First-principles data

bare tungsten(110), reaction MoCp2H2 → MoH(C5H5)2* + H* (MoCp2H2 = bis(cyclopentadienyl)dihydridomolybdenum) at a full inhibitor layer of butanethiol (bound by BuSH → C4H9S* + ½ H2; 6.1 per nm²), less one molecule per cell,, at a gas pressure of 10 Pa, in a 1.48 nm² simulation cell | transition-state theory on optB88-vdW//r2SCAN+rVV10 (remark: not checked against measurements; assumes that the H is carried off; from a constrained structure, not a true saddle; other bonds change too; the inhibitors move aside, over an unknown barrier; the reference layer relaxed to a lower form; the top may be a constrained point on the way into the layer; with estimated vibrations) | log10 of the site-normalized net reaction rate in s⁻¹ at 150 °C, with competing channels neglected -17.5 | log10 of the site-normalized net reaction rate in s⁻¹ at 250 °C, with competing channels neglected -14.4 | log10 of the site-normalized net reaction rate in s⁻¹ at 350 °C, with competing channels neglected -12.2